DFT results

## SiO2 (Ima2), -1% uniaxial strain along [100]
PBEsol results
longest O–neighbour distance in the first coordination sphere: 1.623 angstrom

## GeSi2O6 (C2), +1.5% biaxial strain in the (010) plane
PBE results
remark: doubtful
longest O–neighbour distance in the first coordination sphere: 1.771 angstrom

## HfNb2TiO8 (Pm, #6), pressurized to 4 GPa
r2SCAN results
longest O–neighbour distance in the first coordination sphere: 2.094 angstrom
volumetric strain: -1.624 %

## SnWO5 (Pm, #6), pressurized to 8 GPa
PBE results
longest O–neighbour distance in the first coordination sphere: 2.174 angstrom
volumetric strain: -7.730 %

## Ta2SbVO10 (Pm, #6), pressurized to 10 GPa
LDA results
longest O–neighbour distance in the first coordination sphere: 2.144 angstrom
volumetric strain: -4.554 %

## Mg2Zn3O5 (Imm2, #44), -3% uniaxial strain parallel to [100]
PBEsol results
longest O–neighbour distance in the first coordination sphere: 1.977 angstrom
mean lateral strain ε_lat: 1.069 %

## BaSrTe2O6 (Pm, #6), (001) in-plane biaxial strain of +1%
LDA results
longest O–neighbour distance in the first coordination sphere: 1.915 angstrom
lattice strain perpendicular to the (001) planes: -0.743 %

## chromic anhydride (Ama2, #40)
PBE+D3(BJ) results
longest O–neighbour distance in the first coordination sphere: 1.756 angstrom

## HfTi2VO8 (Pmmm), -1% uniaxial strain along [001]
PBE results
longest O–neighbour distance in the first coordination sphere: 2.053 angstrom
mean lateral strain ε_lat: 0.133 %

## P2TeO8 (Pnnm, #58), (001) in-plane biaxial strain of +4.5%
PBE results
longest O–neighbour distance in the first coordination sphere: 1.620 angstrom
lattice strain perpendicular to the (001) planes: -1.686 %

## ZrO2 (Pca21), +0.5% biaxial strain in the (001) plane
PBEsol results
longest O–neighbour distance in the first coordination sphere: 2.257 angstrom
lattice strain perpendicular to the (001) planes: -0.316 %

## CaCdS2O8 (Amm2)
PBEsol results
longest O–neighbour distance in the first coordination sphere: 1.493 angstrom

## Ti2NbVO8 (Pmmm, #47), (100) in-plane biaxial strain of -2%
PBEsol results
longest O–neighbour distance in the first coordination sphere: 1.978 angstrom
lattice strain perpendicular to the (100) planes: 1.647 %

## β′-molybdic anhydride, (001) in-plane biaxial strain of -0.5%
PBEsol results
longest O–neighbour distance in the first coordination sphere: 1.898 angstrom
lattice strain perpendicular to the (001) planes: 0.103 %

## ZrTi3O8 (P1), -1% biaxial strain in the (001) plane
PBE results
longest O–neighbour distance in the first coordination sphere: 2.194 angstrom
lattice strain perpendicular to the (001) planes: 1.131 %

## GeSiO4 (Fmmm, #69), pressurized to 8 GPa
r2SCAN results
longest O–neighbour distance in the first coordination sphere: 1.694 angstrom
volumetric strain: -6.005 %

## CdZn5O6 (Cm, #8), (100) in-plane biaxial strain of +2.4%
LDA results
longest O–neighbour distance in the first coordination sphere: 2.171 angstrom
lattice strain perpendicular to the (100) planes: -2.292 %

## lithium metatitanate (C2/c, #15), (001) in-plane biaxial strain of -1.6%
PBE results
longest O–neighbour distance in the first coordination sphere: 2.272 angstrom
lattice strain perpendicular to the (001) planes: 0.626 %

## LiMoP2O8 (P2_1/c, #14), -1.5% uniaxial strain parallel to [100]
PBE results
longest O–neighbour distance in the first coordination sphere: 1.599 angstrom
mean lateral strain ε_lat: 0.420 %

## Al8O8TeSe3 (C2/m, #12), pressurized to 7.5 GPa
PBEsol results
longest O–neighbour distance in the first coordination sphere: 1.903 angstrom
volumetric strain: -5.316 %

## Ta2O5 (Cmmm), -1.5% uniaxial strain along [100]
PBE results
longest O–neighbour distance in the first coordination sphere: 2.245 angstrom
mean lateral strain ε_lat: 0.452 %

## hafnium zirconate (Pc, #7), pressurized to 4 GPa
r2SCAN results
longest O–neighbour distance in the first coordination sphere: 2.234 angstrom
volumetric strain: -2.299 %

## WTiO4 (Cmmm), -4.5% biaxial strain in the (100) plane
PBE results
longest O–neighbour distance in the first coordination sphere: 1.987 angstrom
lattice strain perpendicular to the (100) planes: 1.805 %

## Si2CO6 (C2, #5), (001) in-plane biaxial strain of -1%
LDA results
longest O–neighbour distance in the first coordination sphere: 1.609 angstrom
lattice strain perpendicular to the (001) planes: 0.590 %

## SiTeO4 (Cmmm, #65), pressurized to 15 GPa
PBE results
longest O–neighbour distance in the first coordination sphere: 1.844 angstrom
volumetric strain: -6.660 %

## NiSnNb2O8 (C2/m, #12), (001) in-plane biaxial strain of -1%
PBE results
longest O–neighbour distance in the first coordination sphere: 2.141 angstrom
lattice strain perpendicular to the (001) planes: 0.665 %

## Cd2Mn3O8 (C2/m, #12), (010) in-plane biaxial strain of +3%
LDA results
longest O–neighbour distance in the first coordination sphere: 1.947 angstrom
lattice strain perpendicular to the (010) planes: -2.082 %

## lead(II) zirconate (Amm2, #38), (010) in-plane biaxial strain of -1%
PBEsol results
longest O–neighbour distance in the first coordination sphere: 2.199 angstrom
lattice strain perpendicular to the (010) planes: 0.803 %

## PbHfO2S (Pmm2, #25), pressurized to 8 GPa
PBEsol results
longest O–neighbour distance in the first coordination sphere: 2.017 angstrom
volumetric strain: -5.492 %

## HfZr3O8 (Amm2, #38), (001) in-plane biaxial strain of -1.5%
PBEsol results
longest O–neighbour distance in the first coordination sphere: 2.612 angstrom
lattice strain perpendicular to the (001) planes: 0.701 %

## Sr2HfSnO6 (C2/m, #12), pressurized to 4 GPa
PBEsol results
longest O–neighbour distance in the first coordination sphere: 2.050 angstrom
volumetric strain: -2.308 %

## LiCdPO4 (Pnma), -1.5% uniaxial strain along [100]
PBEsol results
longest O–neighbour distance in the first coordination sphere: 1.568 angstrom
mean lateral strain ε_lat: 0.465 %